DFT results

La3Ag3Zn8 (Immm) was studied in DFT-r2SCAN, where its reflectivity at 450 nm equals 61 %, its reflectivity at 550 nm equals 63 %, its reflectivity at 633 nm equals 64 % and its reflectivity at 650 nm equals 64 %.

Within DFT-r2SCAN, CoRh2Ir (I-4m2) is found to have a reflectivity at 450 nm of 75 %, a reflectivity at 550 nm of 77 %, a reflectivity at 633 nm of 77 % and a reflectivity at 650 nm of 76 %.

Mg4Rh2AgAu (R-3m) was studied in DFT-r2SCAN, where its reflectivity at 450 nm equals 50 %, its reflectivity at 550 nm equals 52 %, its reflectivity at 633 nm equals 65 % and its reflectivity at 650 nm equals 66 %.

Within DFT-r2SCAN, Ti3Ag (P4/nmm) is found to have a reflectivity at 450 nm of 54 %, a reflectivity at 550 nm of 57 %, a reflectivity at 633 nm of 62 % and a reflectivity at 650 nm of 62 %.

NbNi2Zn (P4/mmm) was studied in DFT-r2SCAN, where its reflectivity at 450 nm equals 44 %, its reflectivity at 550 nm equals 60 %, its reflectivity at 633 nm equals 64 % and its reflectivity at 650 nm equals 64 %.

SrAmVO4 (I4mm) was studied in r2SCAN+U, where its reflectivity at 450 nm equals 14 %, its reflectivity at 550 nm equals 9 %, its reflectivity at 633 nm equals 5 % and its reflectivity at 650 nm equals 5 %.

Within DFT-r2SCAN, BaCuZn2 (R3m) is found to have a reflectivity at 450 nm of 36 %, a reflectivity at 550 nm of 67 %, a reflectivity at 633 nm of 68 % and a reflectivity at 650 nm of 68 %.

Mg2Ga2Sn (P4/mbm) was studied in DFT-r2SCAN, where its reflectivity at 450 nm equals 83 %, its reflectivity at 550 nm equals 88 %, its reflectivity at 633 nm equals 90 % and its reflectivity at 650 nm equals 90 %.

Ca3Cu2Au9 (Immm) was studied in DFT-r2SCAN, where its reflectivity at 450 nm equals 52 %, its reflectivity at 550 nm equals 56 %, its reflectivity at 633 nm equals 61 % and its reflectivity at 650 nm equals 63 %.

Within DFT-r2SCAN, Rh6PtCu (C2/m) is found to have a reflectivity at 450 nm of 76 %, a reflectivity at 550 nm of 79 %, a reflectivity at 633 nm of 81 % and a reflectivity at 650 nm of 81 %.

Within DFT-r2SCAN, Pd2Ag2Zn (I4/mmm) is found to have a reflectivity at 450 nm of 53 %, a reflectivity at 550 nm of 61 %, a reflectivity at 633 nm of 60 % and a reflectivity at 650 nm of 61 %.

Within DFT-r2SCAN, YNiIr2Al4 (R-3m) is found to have a reflectivity at 450 nm of 44 %, a reflectivity at 550 nm of 53 %, a reflectivity at 633 nm of 50 % and a reflectivity at 650 nm of 51 %.

Within DFT-r2SCAN, Li4Pt2CdZn (P-4m2) is found to have a reflectivity at 450 nm of 58 %, a reflectivity at 550 nm of 67 %, a reflectivity at 633 nm of 73 % and a reflectivity at 650 nm of 74 %.

Within DFT-r2SCAN, LaY2Al (P4/mmm) is found to have a reflectivity at 450 nm of 61 %, a reflectivity at 550 nm of 54 %, a reflectivity at 633 nm of 55 % and a reflectivity at 650 nm of 56 %.

Mg6AlS8 (Fm-3m) was studied in DFT-r2SCAN, where its reflectivity at 450 nm equals 13 %, its reflectivity at 550 nm equals 10 %, its reflectivity at 633 nm equals 8 % and its reflectivity at 650 nm equals 7 %.

Ca2NiPt4Ge3 (P-4m2) was studied in DFT-r2SCAN, where its reflectivity at 450 nm equals 47 %, its reflectivity at 550 nm equals 53 %, its reflectivity at 633 nm equals 61 % and its reflectivity at 650 nm equals 62 %.

Within DFT-r2SCAN, V2P (P-62m) is found to have a reflectivity at 450 nm of 59 %, a reflectivity at 550 nm of 59 %, a reflectivity at 633 nm of 63 % and a reflectivity at 650 nm of 65 %.

La2Ni6Al (P-3m1) was studied in DFT-r2SCAN, where its reflectivity at 450 nm equals 50 %, its reflectivity at 550 nm equals 58 %, its reflectivity at 633 nm equals 59 % and its reflectivity at 650 nm equals 59 %.

Within DFT-r2SCAN, Zr2Pd9Ge (P4/mmm) is found to have a reflectivity at 450 nm of 63 %, a reflectivity at 550 nm of 62 %, a reflectivity at 633 nm of 57 % and a reflectivity at 650 nm of 57 %.

CaZn5 (P6/mmm) was studied in DFT-r2SCAN, where its reflectivity at 450 nm equals 62 %, its reflectivity at 550 nm equals 65 %, its reflectivity at 633 nm equals 59 % and its reflectivity at 650 nm equals 58 %.

La2Cu3AlGe4 (P-4m2) was studied in DFT-r2SCAN, where its reflectivity at 450 nm equals 52 %, its reflectivity at 550 nm equals 54 %, its reflectivity at 633 nm equals 53 % and its reflectivity at 650 nm equals 53 %.

ScMg5Pt6 (Cmmm) was studied in DFT-r2SCAN, where its reflectivity at 450 nm equals 58 %, its reflectivity at 550 nm equals 61 %, its reflectivity at 633 nm equals 65 % and its reflectivity at 650 nm equals 66 %.

Within DFT-r2SCAN, Ca6Ag5Sn (Immm) is found to have a reflectivity at 450 nm of 46 %, a reflectivity at 550 nm of 54 %, a reflectivity at 633 nm of 64 % and a reflectivity at 650 nm of 65 %.

Within DFT-r2SCAN, DyRh2B2C (I4/mmm) is found to have a reflectivity at 450 nm of 52 %, a reflectivity at 550 nm of 50 %, a reflectivity at 633 nm of 49 % and a reflectivity at 650 nm of 49 %.

Within DFT-r2SCAN, IrCuZnGa (F-43m) is found to have a reflectivity at 450 nm of 44 %, a reflectivity at 550 nm of 49 %, a reflectivity at 633 nm of 63 % and a reflectivity at 650 nm of 64 %.

V4Mn3Co (Pmmm) was studied in DFT-r2SCAN, where its reflectivity at 450 nm equals 53 %, its reflectivity at 550 nm equals 52 %, its reflectivity at 633 nm equals 52 % and its reflectivity at 650 nm equals 52 %.

Pd6AuBi3 (C2/m) was studied in DFT-r2SCAN, where its reflectivity at 450 nm equals 56 %, its reflectivity at 550 nm equals 57 %, its reflectivity at 633 nm equals 59 % and its reflectivity at 650 nm equals 59 %.

Sr3Au2Zn2P4 (P-3m1) was studied in DFT-r2SCAN, where its reflectivity at 450 nm equals 42 %, its reflectivity at 550 nm equals 40 %, its reflectivity at 633 nm equals 36 % and its reflectivity at 650 nm equals 35 %.

CrPt2Cu (P4/mmm) was studied in DFT-r2SCAN, where its reflectivity at 450 nm equals 61 %, its reflectivity at 550 nm equals 63 %, its reflectivity at 633 nm equals 64 % and its reflectivity at 650 nm equals 65 %.

Within DFT-r2SCAN, Mo2C (Pbcn) is found to have a reflectivity at 450 nm of 57 %, a reflectivity at 550 nm of 59 %, a reflectivity at 633 nm of 55 % and a reflectivity at 650 nm of 55 %.

Within DFT-r2SCAN, SrCa5Zn6 (Cmmm) is found to have a reflectivity at 450 nm of 58 %, a reflectivity at 550 nm of 57 %, a reflectivity at 633 nm of 46 % and a reflectivity at 650 nm of 44 %.

LaYCo (P2_1/m) was studied in DFT-r2SCAN, where its reflectivity at 450 nm equals 52 %, its reflectivity at 550 nm equals 52 %, its reflectivity at 633 nm equals 53 % and its reflectivity at 650 nm equals 54 %.